r2SCAN+rVV10 gives the etch step F2(g) → F (on the site's neighbour Si) + F (on the site's neighbour Si), with the surface's Si-Si and Si-Si parted (the first reaction of F2 near the C-Si back bond of (*Si)2(*SiH)CH; C in place of the reacting Si atom) on H-terminated Si(100)-(2×1) (one H per dimer atom) (1.18 nm² supercell) (remark: its k-points omit Γ, so the gap may be too wide) a HOMO level of the slab before the etch step (E_vac = 0) of -5.20 eV and a lowest unoccupied orbital energy of the initial slab on the absolute vacuum scale of -3.55 eV.
r2SCAN+rVV10 predicts that the etch step (*N)2(*NH)Si(NH2) + HF(g) + H2O(g) → (*N)2(*NH)SiF + H2O(g) + NH3(g) (HF replacing NH2, with H2O as the proton's relay) on a-Si3N4 (NH2 areal density = 4.3 nm⁻², NH areal density = 4.3 nm⁻²) (at the silicon atom originally bound to nitrogen at 1.71, 1.71, 1.81 and 1.85 Å, with the 1.71 Å bond being cleaved, 1.16 nm² slab model) (remark: one patch of a glass that a learned potential made; one site of one small amorphous model; the surface is metastable, as it has a lower form) has a HOMO level of the slab before the etch step (E_vac = 0) of -4.52 eV and a lowest unoccupied orbital energy of the initial slab on the absolute vacuum scale of -0.78 eV.